Calculated properties

RuIrGe2 (space group Pmc21) by r²SCAN => zz component of the Ir electric-field-gradient tensor in its principal axis system 19.5 ×10²¹ V/m², asymmetry parameter η of the Ir EFG tensor 0.55
LiYMo3O8 (space group P3m1) by r2SCAN+U => r.m.s. amplitude of thermal vibration of O along the c-axis at T = 298 K 0.083 Å, root-mean-square displacement of oxygen perpendicular to the c axis at 298 K 0.081 Å